First-principles data

r2SCAN+U gives Co₃PdF₁₂ (space group P-1) a net moment of 0.2 μB/atom.